First-principles data

Within LAK on r²SCAN geometries, Pmc21 MgZnO2 doped with 2.6×10^21 cm^-3 Sn on Mg sites (12.5% substitution) (ordered alloy phase, periodic dopants in the neutral charge state, undoped r2SCAN lattice vectors, spin-orbit effects omitted) (remark: not checked against measurements; the host is distorted throughout the cell; the conduction band edge is ill-defined) is found to have a shift of the lowest split CBM level upon doping of -1.851 eV, a spectral weight (split conduction band edge, lowest level) of 41 %, a shift of the second-lowest split CBM level upon doping of 1.014 eV and a CB-edge spectral weight in the 2nd-lowest split level of 53 %.

Within ωB97X-D3(BJ), gaseous MnCp(CO)(PH3) (name: carbonyl(cyclopentadienyl)(phosphine)manganese) (remark: a ground state's spin is unsure) is found to have a Hirshfeld spin population on the carbonyl ligand of -0.06 and a Hirshfeld spin population on the PH₃ ligand of 0.06.